Calculated properties

amorphous HfO2 surface bearing 6.7 OH groups per nm², reaction O-H* + HfCp2Cl2 → O-Hf(C5H5)2Cl* + HCl (HfCp2Cl2 = dichlorobis(cyclopentadienyl)hafnium) at a full inhibitor layer of butanethiol (bound by BuSH + OH* → C4H9S* + H2O; 3.3 per nm²), less one molecule per cell,, in-plane cell area 1.19 nm², pressure of the gas 10 Pa by transition-state theory on r²SCAN+rVV10 (remark: not checked against measurements; from a constrained structure, not a true saddle; one patch of a glass that a learned potential made; with estimated vibrations) → log10 of the site-normalised net rate (s⁻¹) at 150 °C, parallel reactions not considered 3.1, log10 of the site-normalised net rate (s⁻¹) at 250 °C, parallel reactions not considered 2.7, log10 of the site-normalised net rate (s⁻¹) at 350 °C, parallel reactions not considered 2.5
a-Si3N4 with 4.3 NH2/nm² and 4.3 NH/nm², reaction [C5H7O2]* + Hf(MeCp)2Me(OMe) → Me* + [C5H7O2]Hf(MeCp)2(OMe) (Hf(MeCp)2Me(OMe) = methoxo(methyl)bis(methylcyclopentadienyl)hafnium) at a full inhibitor layer of acetylacetone (enol) (bound by Hacac + NH2* → C5H7O2* + NH3; 3.4 per nm²), less one molecule per cell,, in-plane cell area 1.16 nm², pressure of the gas 10 Pa by transition-state theory on ωB97M-V//r²SCAN+rVV10 (remark: not checked against measurements; a higher saddle may lie on the way; an unconfirmed saddle; its edge-sharing tetrahedra may be unusually reactive; one patch of a glass that a learned potential made; the slab has a lower form; with estimated vibrations) → log10 of the site-normalised net rate (s⁻¹) at 150 °C, parallel reactions not considered -34.9, log10 of the site-normalised net rate (s⁻¹) at 250 °C, parallel reactions not considered -29.2, log10 of the site-normalised net rate (s⁻¹) at 350 °C, parallel reactions not considered -25.3
bare Ru(0001) surface, reaction SiMe2(tBu)(NMe2) → SiMe2(tBu)* + NMe2* (SiMe2(tBu)(NMe2) = (tert-butyl)(dimethylamino)dimethylsilane), in-plane cell area 1.01 nm², pressure of the gas 10 Pa by transition-state theory on r²SCAN+rVV10 (remark: this method missed its lab check on sticking probabilities; a lower path may exist; crowded by its periodic images; with estimated vibrations) → log10 of the site-normalised net rate (s⁻¹) at 150 °C, parallel reactions not considered -1.7, log10 of the site-normalised net rate (s⁻¹) at 250 °C, parallel reactions not considered -1.6, log10 of the site-normalised net rate (s⁻¹) at 350 °C, parallel reactions not considered -1.9, log10 of the site-normalised net rate (s⁻¹) at 450 °C, parallel reactions not considered -2.0
hydroxylated m-ZrO2(-111), bridging OH coverage 4.5 nm⁻², reaction MoCl5 → MoCl4* + Cl* at a full inhibitor layer of trimethoxy(propyl)silane (bound by Si(nPr)(OMe)3 + H* → SiC5H13O2* + CH4O; 2.3 per nm²), in-plane cell area 1.33 nm², pressure of the gas 10 Pa by transition-state theory on HSE06-D3(BJ)//r²SCAN+rVV10 (remark: not checked against measurements; a higher saddle may lie on the way; a surface atom is drawn up, over an unknown barrier; from a constrained structure, not a true saddle; other bonds change too; with estimated vibrations) → log10 of the site-normalised net rate (s⁻¹) at 250 °C, parallel reactions not considered -21.7, log10 of the site-normalised net rate (s⁻¹) at 400 °C, parallel reactions not considered -17.0, log10 of the site-normalised net rate (s⁻¹) at 550 °C, parallel reactions not considered -14.0
amorphous SiO2 surface bearing 4.1 OH groups per nm², reaction O-H* + Al(iBu)3 → O-Al(iBu)2* + isobutane (Al(iBu)3 = triisobutylaluminium), in-plane cell area 1.45 nm², pressure of the gas 10 Pa by transition-state theory on ωB97M-V//r²SCAN+rVV10 (remark: r2SCAN+rVV10 missed its lab check on sticking probabilities; one patch of a glass that a learned potential made; the adsorbed and transition states count from slightly different forms of the surface; the reference surface relaxed to a lower form; the slab has a lower form) → log10 of the site-normalised net rate (s⁻¹) at 150 °C, parallel reactions not considered 4.3, log10 of the site-normalised net rate (s⁻¹) at 250 °C, parallel reactions not considered 4.2, log10 of the site-normalised net rate (s⁻¹) at 350 °C, parallel reactions not considered 3.9, log10 of the site-normalised net rate (s⁻¹) at 450 °C, parallel reactions not considered 3.1
TiN(100) (clean surface), reaction APTES → C9H22NO3Si* + H* (by C-H scission, with the H going to the surface's N; APTES = (3-aminopropyl)triethoxysilane), in-plane cell area 1.16 nm², pressure of the gas 10 Pa by transition-state theory on rev-vdW-DF2//r²SCAN+rVV10 (remark: this method missed its lab check on sticking probabilities; crowded by its periodic images; the product can fall back, so it assumes a further step that takes 1 s; with estimated vibrations) → log10 of the site-normalised net rate (s⁻¹) at 150 °C, parallel reactions not considered -9.2, log10 of the site-normalised net rate (s⁻¹) at 250 °C, parallel reactions not considered -7.0, log10 of the site-normalised net rate (s⁻¹) at 350 °C, parallel reactions not considered -5.5, log10 of the site-normalised net rate (s⁻¹) at 450 °C, parallel reactions not considered -5.9
bare W(110) surface, reaction HfCp2Me2 → Hf(C5H5)2Me* + Me* (HfCp2Me2 = bis(cyclopentadienyl)dimethylhafnium) at a full inhibitor layer of trimethoxy(propyl)silane (bound by Si(nPr)(OMe)3 → SiC5H13O2* + CH2O* + ½ H2; 2.0 per nm²), less one molecule per cell,, in-plane cell area 1.48 nm², pressure of the gas 10 Pa by transition-state theory on rev-vdW-DF2//r²SCAN+rVV10 (remark: not checked against measurements; from a constrained structure, not a true saddle; the product can fall back, so it assumes a further step that takes 1 s; the reference layer relaxed to a lower form; the true top may be higher; with estimated vibrations) → log10 of the site-normalised net rate (s⁻¹) at 150 °C, parallel reactions not considered -9.4, log10 of the site-normalised net rate (s⁻¹) at 250 °C, parallel reactions not considered -7.8, log10 of the site-normalised net rate (s⁻¹) at 350 °C, parallel reactions not considered -8.9
bare Mo(110), reaction Ru(EtCp)2 → Ru(EtCp)* + EtCp* (Ru(EtCp)2 = bis(ethylcyclopentadienyl)ruthenium) at a full inhibitor layer of butanal (bound by butanal → C4H7O* + ½ H2; 5.9 per nm²), less one molecule per cell,, 1.54 nm² cell, gas at 10 Pa by transition-state theory on rev-vdW-DF2//r²SCAN+rVV10 (remark: not checked against measurements; from a constrained structure, not a true saddle; the final products' energy is unknown; the inhibitors move aside, over an unknown barrier; with estimated vibrations) → log10 of the site-normalised net rate (s⁻¹) at 150 °C, parallel reactions not considered -77.5, log10 of the site-normalised net rate (s⁻¹) at 250 °C, parallel reactions not considered -63.0, log10 of the site-normalised net rate (s⁻¹) at 350 °C, parallel reactions not considered -53.1
bare C54-TiSi2(001) slab, reaction Hf(NMe2)4 → C8H23HfN4* + H* (by C-H scission; Hf(NMe2)4 = tetrakis(dimethylamido)hafnium) at a full inhibitor layer of butylphosphonic acid (bound by BuPO3H2 → PC4H10O3* + H*; 3.8 per nm²), less one molecule per cell,, in-plane cell area 1.57 nm², pressure of the gas 10 Pa by transition-state theory on rev-vdW-DF2//r²SCAN+rVV10 (remark: not checked against measurements; assumes that the H is carried off; the slab has a lower form; with estimated vibrations) → log10 of the site-normalised net rate (s⁻¹) at 150 °C, parallel reactions not considered -12.9, log10 of the site-normalised net rate (s⁻¹) at 250 °C, parallel reactions not considered -11.8, log10 of the site-normalised net rate (s⁻¹) at 350 °C, parallel reactions not considered -11.0
amorphous Al2O3 surface bearing 7.2 OH groups per nm², reaction Mo(MeCp)(CO)2(NO) → Mo(MeCp)(CO)(NO)* + CO (Mo(MeCp)(CO)2(NO) = dicarbonyl(methylcyclopentadienyl)(nitrosyl)molybdenum) at a full inhibitor layer of acetic acid (bound by AcOH + OH* → C2H3O2* + H2O; 5.4 per nm²), less one molecule per cell,, in-plane cell area 1.11 nm², pressure of the gas 10 Pa by transition-state theory on ωB97M-V//r²SCAN+rVV10 (remark: not checked against measurements; one patch of a glass that a learned potential made; the reference layer relaxed to a lower form; the slab has a lower form; with estimated vibrations) → log10 of the site-normalised net rate (s⁻¹) at 150 °C, parallel reactions not considered -24.6, log10 of the site-normalised net rate (s⁻¹) at 250 °C, parallel reactions not considered -20.5, log10 of the site-normalised net rate (s⁻¹) at 350 °C, parallel reactions not considered -17.6
amorphous Si2N2O with 1.7 NH2, 3.4 OH and 3.4 NH per nm², reaction O-H* + Si3H8 → O-SiH2(SiH3)* + SiH4, 1.18 nm² cell, gas at 10 Pa by transition-state theory on optB88-vdW//r²SCAN+rVV10 (remark: r2SCAN+rVV10 missed its lab check on sticking probabilities; its edge-sharing tetrahedra may be unusually reactive; one patch of a glass that a learned potential made; the slab has a lower form; with estimated vibrations) → log10 of the site-normalised net rate (s⁻¹) at 150 °C, parallel reactions not considered -12.3, log10 of the site-normalised net rate (s⁻¹) at 250 °C, parallel reactions not considered -10.2, log10 of the site-normalised net rate (s⁻¹) at 350 °C, parallel reactions not considered -8.8, log10 of the site-normalised net rate (s⁻¹) at 450 °C, parallel reactions not considered -7.8
amorphous Ta2O5 surface bearing 4.7 OH groups per nm², reaction HfCp(NMe2)3 → Hf(C5H5)(NMe2)2* + NMe2* (HfCp(NMe2)3 = (cyclopentadienyl)tris(dimethylamido)hafnium), in-plane cell area 1.27 nm², pressure of the gas 10 Pa by transition-state theory on optB88-vdW//r²SCAN+rVV10 (remark: r2SCAN+rVV10 missed its lab check on sticking probabilities; one patch of a glass that a learned potential made; the product can fall back, so it assumes a further step that takes 1 s; the slab has a lower form; with estimated vibrations) → log10 of the site-normalised net rate (s⁻¹) at 150 °C, parallel reactions not considered 1.9, log10 of the site-normalised net rate (s⁻¹) at 250 °C, parallel reactions not considered 1.3, log10 of the site-normalised net rate (s⁻¹) at 350 °C, parallel reactions not considered -1.5, log10 of the site-normalised net rate (s⁻¹) at 450 °C, parallel reactions not considered -3.7